DFT results

orthorhombic CaNi$_2$AlGa (F222, orthorhombic) / MACE-MPA-0 (machine-learned potential) / energy of mixing ΔE$_{mix}$ (reference states: CaNi$_2$Ga$_2$ and CaNi$_2$Al$_2$, both in space group I4/mmm) 3.818 meV per atom
orthorhombic Ca$_2$Ni$_4$AlGa$_3$ (C222, orthorhombic) / r2SCAN-L (remark: doubtful: it includes the strain energy of another functional's geometry) / energy of mixing ΔE$_{mix}$ (reference states: CaNi$_2$Ga$_2$ and CaNi$_2$Al$_2$, both in space group I4/mmm) 1.523 meV per atom